Computed values

PuNaKSe3 (P21/m, No. 11)
functional: r2SCAN+rVV10
nearest neighbours (Pu–Se): 2.70 Å
nearest neighbours (Na–Se): 2.95 Å
nearest neighbours (K–Se): 3.19 Å